First-principles data

amorphous 70.1SnO₂–29.9In₂O₃ (mol%) by r²SCAN+rVV10 (remark: a learned potential made the glass; this method failed its lab check; its conductivities tend to be low) -> Allen-Feldman thermal conductivity at 300 K 0.803 W/(m K), thermal diffusivity (300 K) 0.326 mm²/s
amorphous Ag₃.₉Sb₃₃.₆Te₆₂.₅ by r²SCAN+rVV10 (remark: a learned potential made the glass; this method failed its lab check; its conductivities tend to be low) -> Allen-Feldman thermal conductivity at 300 K 0.149 W/(m K), thermal diffusivity (300 K) 0.129 mm²/s
amorphous C65Si17N11H7 at 2.891 g/cm³ by r²SCAN+rVV10 (remark: a learned potential made the glass; the alloy has partly unmixed; this method failed its lab check; its conductivities tend to be low) -> Allen-Feldman thermal conductivity at 300 K 1.48 W/(m K), thermal diffusivity (300 K) 0.708 mm²/s
amorphous La76Sc24 oxide by r²SCAN+rVV10 (remark: a learned potential made the glass; this method failed its lab check; its conductivities tend to be low) -> Allen-Feldman thermal conductivity at 300 K 0.784 W/(m K), thermal diffusivity (300 K) 0.358 mm²/s
amorphous Al76Zr18Si6 oxide by r²SCAN+rVV10 (remark: a learned potential made the glass; this method failed its lab check; its conductivities tend to be low) -> Allen-Feldman thermal conductivity at 300 K 1.26 W/(m K), thermal diffusivity (300 K) 0.520 mm²/s
amorphous C78Si22 at 2.014 g/cm³ by r²SCAN+rVV10 (remark: a learned potential made the glass; this method failed its lab check; its conductivities tend to be low) -> Allen-Feldman thermal conductivity at 300 K 1.03 W/(m K), thermal diffusivity (300 K) 0.641 mm²/s
amorphous As48Te52 by r²SCAN+rVV10 (remark: a learned potential made the glass; this method failed its lab check; its conductivities tend to be low) -> Allen-Feldman thermal conductivity at 300 K 0.132 W/(m K), thermal diffusivity (300 K) 0.105 mm²/s
amorphous 50.3SnO₂–42.8ZnO–7In₂O₃ (mol%) by r²SCAN+rVV10 (remark: a learned potential made the glass; this method failed its lab check; its conductivities tend to be low) -> Allen-Feldman thermal conductivity at 300 K 0.788 W/(m K), thermal diffusivity (300 K) 0.310 mm²/s
amorphous Ge₁₄Te₇₃Se₁₃ by r²SCAN+rVV10 (remark: a learned potential made the glass; this method failed its lab check; its conductivities tend to be low) -> Allen-Feldman thermal conductivity at 300 K 0.130 W/(m K), thermal diffusivity (300 K) 0.113 mm²/s
amorphous Ge36Si17As16Te31 by r²SCAN+rVV10 (remark: a learned potential made the glass; this method failed its lab check; its conductivities tend to be low) -> Allen-Feldman thermal conductivity at 300 K 0.177 W/(m K), thermal diffusivity (300 K) 0.127 mm²/s
amorphous 61.1HfO₂–22.1TiO₂–11.6SiO₂–5.3Y₂O₃ (mol%) by r²SCAN+rVV10 (remark: a learned potential made the glass; this method failed its lab check; its conductivities tend to be low) -> Allen-Feldman thermal conductivity at 300 K 0.807 W/(m K), thermal diffusivity (300 K) 0.327 mm²/s
amorphous Ge₃₅As₃₃Te₃₂ by r²SCAN+rVV10 (remark: a learned potential made the glass; this method failed its lab check; its conductivities tend to be low) -> Allen-Feldman thermal conductivity at 300 K 0.167 W/(m K), thermal diffusivity (300 K) 0.120 mm²/s
amorphous Sb37Ge23Te40 by r²SCAN+rVV10 (remark: a learned potential made the glass; this method failed its lab check; its conductivities tend to be low) -> Allen-Feldman thermal conductivity at 300 K 0.161 W/(m K), thermal diffusivity (300 K) 0.129 mm²/s
amorphous Ge₃₁Sb₁₆Se₅₃ by r²SCAN+rVV10 (remark: a learned potential made the glass; this method failed its lab check; its conductivities tend to be low) -> Allen-Feldman thermal conductivity at 300 K 0.182 W/(m K), thermal diffusivity (300 K) 0.130 mm²/s
amorphous B₆₀N₄₀ (mass density 2.316 g cm⁻³) by r²SCAN+rVV10 (remark: a learned potential made the glass; this method failed its lab check; its conductivities tend to be low) -> Allen-Feldman thermal conductivity at 300 K 1.52 W/(m K), thermal diffusivity (300 K) 0.723 mm²/s
amorphous Si76H24 at 2.329 g/cm³ by r²SCAN+rVV10 (remark: a learned potential made the glass; this method failed its lab check; its conductivities tend to be low) -> Allen-Feldman thermal conductivity at 300 K 0.624 W/(m K), thermal diffusivity (300 K) 0.336 mm²/s
amorphous 37In₂O₃–41.1SnO₂–21.9ZnO (mol%) by r²SCAN+rVV10 (remark: a learned potential made the glass; this method failed its lab check; its conductivities tend to be low) -> Allen-Feldman thermal conductivity at 300 K 0.798 W/(m K), thermal diffusivity (300 K) 0.320 mm²/s
amorphous 77SiO₂–23CaO (mol%) by r²SCAN+rVV10 (remark: a learned potential made the glass; this method failed its lab check; its conductivities tend to be low) -> Allen-Feldman thermal conductivity at 300 K 0.856 W/(m K), thermal diffusivity (300 K) 0.465 mm²/s
amorphous Al54Hf26Si12La8 oxide by r²SCAN+rVV10 (remark: a learned potential made the glass; this method failed its lab check; its conductivities tend to be low) -> Allen-Feldman thermal conductivity at 300 K 0.886 W/(m K), thermal diffusivity (300 K) 0.377 mm²/s
amorphous 27.9In₂O₃–52.9ZnO–19.1Ga₂O₃ (mol%) by r²SCAN+rVV10 (remark: a learned potential made the glass; this method failed its lab check; its conductivities tend to be low) -> Allen-Feldman thermal conductivity at 300 K 0.782 W/(m K), thermal diffusivity (300 K) 0.302 mm²/s
amorphous Y39Si33Al28 oxide by r²SCAN+rVV10 (remark: a learned potential made the glass; this method failed its lab check; its conductivities tend to be low) -> Allen-Feldman thermal conductivity at 300 K 0.840 W/(m K), thermal diffusivity (300 K) 0.382 mm²/s
amorphous Hf83Al17 oxide by r²SCAN+rVV10 (remark: a learned potential made the glass; this method failed its lab check; its conductivities tend to be low) -> Allen-Feldman thermal conductivity at 300 K 0.870 W/(m K), thermal diffusivity (300 K) 0.338 mm²/s
amorphous 43.9In₂O₃–40.3ZnO–15.8SnO₂ (mol%) by r²SCAN+rVV10 (remark: a learned potential made the glass; this method failed its lab check; its conductivities tend to be low) -> Allen-Feldman thermal conductivity at 300 K 0.797 W/(m K), thermal diffusivity (300 K) 0.312 mm²/s
amorphous 85.1HfO₂–6.4Lu₂O₃–8.5TiO₂ (mol%) by r²SCAN+rVV10 (remark: a learned potential made the glass; this method failed its lab check; its conductivities tend to be low) -> Allen-Feldman thermal conductivity at 300 K 0.832 W/(m K), thermal diffusivity (300 K) 0.320 mm²/s